Computed values

Cr9Mo4 in #166 by HSEsol -> density of states within about 0.4 eV of the Fermi energy 0.673 states/eV per atom
ScIn2Ga3N6 in P3m1 by LDA (remark: doubtful) -> average ε∞ 7.676, long-wavelength index of refraction (isotropic average) 2.771